Computed values

Task: estimate the PW91 result for Al2RhTi in P4/mmm, No. 123.
Answer: minimum optical phonon frequency ω_min at the Γ point (imaginary modes negative) 137.6 1/cm

Q: What does DFT-PBE give for Cu3Au-type Ir3Nb?
A: The density of electronic states g(E) within roughly 0.4 eV on either side of the Fermi level is 0.438 states/eV per atom.